Task: estimate the r2SCAN+U result for orthorhombic KY₂NiO₅ (space group Pnma) (remark: the magnetic order is undecided).
Answer: magnetic moment per atom 0.1 Bohr magnetons per atom

Task: estimate the r2SCAN result for triclinic CuTcF₆ (space group P1̄).
Answer: largest site-resolved magnetic moment 1.65 Bohr magnetons, magnetization 0.00 T and lowest energy among non-FM spin configurations, referenced to FM -52 meV per magnetic atom

Task: estimate the r2SCAN+U+rVV10 result for hexagonal TlCoCl₃ (space group P6₃/mmc).
Answer: maximum spin polarization of the current over all directions 0.0 %, max. AM spin splitting 0.00 eV, average altermagnetic (AM) splitting of opposite-spin bands 0.000 eV and stabilization energy of the best altermagnetic state over the best non-altermagnetic state -0.6 meV per magnetic atom

Q: What does r2SCAN give for EuMn2GeSi (space group I4mm)?
A: The magnetic moment per atom is 1.4 Bohr magnetons per atom.

Task: estimate the r2SCAN result for cubic NiBe₄Al (space group F4̄3m).
Answer: formation energy -0.3 eV/atom

Task: estimate the r2SCAN result for trigonal BeSO₄ (space group P3₁21).
Answer: calculated minimum direct band gap 7.92 eV

Q: What does r2SCAN give for CeMn2Ga2C (space group P4/mmm)?
A: The atomic volume is 16 Å3/atom.

Q: What does HSE06 give for BaTeCl6 (space group P63/m)?
A: The calculated minimum direct band gap is 3.55 eV.

Task: estimate the r2SCAN result for cubic K₂RuTaO₆ (space group Fm3̄m).
Answer: largest site-resolved magnetic moment 1.40 Bohr magnetons, magnetization 0.00 T and lowest energy among non-FM spin configurations, referenced to FM -165 meV per magnetic atom

Task: estimate the PBE result for hexagonal Sc₅Sn₃ (space group P6₃/mcm).
Answer: formation energy -0.7 eV/atom

Task: estimate the PBE result for cubic LiMnNiSi (space group F4̄3m).
Answer: formation energy -0.3 eV/atom

Task: estimate the r2SCAN result for LuPd2Al (space group Cmcm).
Answer: magnetic moment per atom 0.0 Bohr magnetons per atom

Task: estimate the r2SCAN result for orthorhombic LuFe₆Ga₆ (space group Immm).
Answer: formation energy -0.3 eV/atom

Q: What does r2SCAN give for cubic CsAlO₂ (space group Fd3̄m)?
A: The ρ is 4.75 g/cm³, the E_compound − E_competing phases is -162 meV atom⁻¹ and the cohesive energy Ec is 5.26 eV/atom.

Task: estimate the r2SCAN+U+rVV10 result for perovskite RbVF₃.
Answer: ρ 4.44 g/cm³ and E_compound − E_competing phases -29 meV atom⁻¹

Task: estimate the r2SCAN result for BaAcScHfO6 (space group P-1).
Answer: calculated minimum direct band gap 4.52 eV

Task: estimate the r2SCAN result for Rh2TiAl (space group I4/mmm).
Answer: formation energy -1.1 eV/atom

Task: estimate the r2SCAN result for tetragonal Mn₂Os (space group I4/mmm).
Answer: magnetic moment per atom 0.0 Bohr magnetons per atom

Task: estimate the r2SCAN result for rhombohedral RbTiSe₂ (space group R3̄m).
Answer: atomic volume 25 Å3/atom

Task: estimate the r2SCAN result for trigonal Cs₂LiMnH₆ (space group P3̄m1).
Answer: maximum spin polarization of the current over all directions 0.0 %, max. AM spin splitting 0.00 eV and average altermagnetic (AM) splitting of opposite-spin bands 0.000 eV

Task: estimate the r2SCAN+U result for rhombohedral ZnSnF₆ (space group R3̄).
Answer: formation energy -2.7 eV/atom

Q: What does r2SCANh give for rhombohedral CsFe(CO₃)₂ (space group R3̄)?
A: The magnetic moment per atom is 0.0 Bohr magnetons per atom.

Q: What does r2SCAN+rVV10 give for NaEuPO4 (space group P3m1)?
A: The formation energy is -2.9 eV/atom.

Task: estimate the r2SCAN+rVV10 result for triclinic CuW₃Te₂I₃ (space group P1̄).
Answer: magnetic moment per atom 0.0 Bohr magnetons per atom

Q: What does r2SCAN+U give for orthorhombic MnFeSiO₄ (space group Pnma)?
A: The ρ is 4.27 g/cm³ and the E_compound − E_competing phases is 12 meV atom⁻¹.
In the lab, it shows a density of 4.249 g/cm³ (olivine, 298 K, X-ray diffraction).

Q: What does r2SCAN give for monoclinic Pr₂PdTiO₆ (space group P2₁/c)?
A: The formation energy is -2.9 eV/atom.

Task: estimate the LAK result for Cs4Ba3Mg10P10 (space group Amm2).
Answer: formation energy -0.9 eV/atom

Q: What does r2SCAN+rVV10 give for LiScSe2 (space group Cmmm)?
A: The ρ is 4.28 g/cm³, the E_compound − E_competing phases is 16 meV atom⁻¹ and the cohesive energy Ec is 4.63 eV/atom.

Task: estimate the PBE result for RbAgNd2Se4 (space group Cmcm) (remark: 4f moments left out).
Answer: magnetic moment per atom 0.0 Bohr magnetons per atom

Task: estimate the r2SCAN+rVV10 result for trigonal CsAu₃Te₂ (space group P3̄m1).
Answer: E_compound − E_competing phases 40 meV atom⁻¹

Q: What does PBE give for monoclinic Rb₂Tl₃Hf₂F₁₃ (space group C2/m)?
A: The formation energy is -3.0 eV/atom.

Q: What does r2SCAN+U give for GaVF3 (space group R3m)?
A: The atomic volume is 14 Å3/atom.